Computed values

NH-terminated TiN(111) (a full NH monolayer on the sites of the next N layer), (cyclopentadienyl)tris(dimethylamido)hafnium adsorbed, slab cell with a surface area of 0.93 nm² / optB88-vdW//r²SCAN+rVV10 (remark: not checked against measurements) / molecular adsorption energy (negative if bound): -1.11 eV
α-cristobalite SiO₂(101) surface with 4.9 NH₂ groups per nm², reaction N-H* + MoOCl4 → N-MoCl4(OH)*, in-plane cell area 1.63 nm², pressure of the gas 10 Pa / transition-state theory on r²SCAN+rVV10 (remark: this method missed its lab check on sticking probabilities; other bonds change too; the saddle may be that of another motion; the slab has a lower form; the surface is metastable, as it has a lower form; with estimated vibrations) / log₁₀ of the Arrhenius prefactor for the surface reaction starting from the adsorbed state, in s⁻¹, at 250 °C: 12.2 / log10 of the first-order rate constant for reaction of the adsorbed species, in s⁻¹, at 250 °C: -2.1
amorphous HfO₂ film surface with an areal OH density of 6.7/nm², reaction O-H* + HfCpCl3 → O-Hf(C5H5)Cl2* + HCl (HfCpCl3 = trichloro(cyclopentadienyl)hafnium) at a full inhibitor layer of acetic acid (bound by AcOH + OH* → C2H3O2* + H2O; 6.7 per nm²), less one molecule per cell,, slab cell with a surface area of 1.19 nm² / ωB97M-V//r²SCAN+rVV10 (remark: not checked against measurements; a surface atom is drawn up, over an unknown barrier; from a constrained structure, not a true saddle; one patch of a glass that a learned potential made) / saddle-point energy relative to the isolated reactants: 0.95 eV / activation energy from the adsorbed state: 2.25 eV / shift of the transition-state energy by the inhibitor, inhibited less uninhibited surface, each at its best site: 2.12 eV